Calculated properties

Crystal	Symmetry	Case	Theory	Lowest optical phonon at the zone centre (negative if imaginary) [cm⁻¹]
LuTaSe4	No. 13	-3% uniaxial strain along [010]	PET-OMat-S (machine-learned potential)	43.92